Simulation summary

Crystal; Space group; Case; Method; Volume [Å³/atom]
Ti2Na2RbCsO6; Amm2; +1.2% uniaxial strain along [100]; r2SCAN+D3(BJ); 15.2